First-principles data

double perovskite tricalcium tungstate, +1% (100) biaxial strain by GGA-PBEsol → effective mass of electrons 1.09 m_e
ordered NaSr0.5Ca0.5MgSiN3 (C2, monoclinic) by r²SCAN → effective mass of electrons 0.38 m_e
MnZnGa4O8 (F-43m, cubic), -1% (111) biaxial strain by GGA-PBEsol → effective mass of electrons 0.22 m_e
ordered Na0.8Li0.2I (R-3m, rhombohedral), -1% (11-20) biaxial strain by GGA-PBEsol → effective mass of electrons 0.26 m_e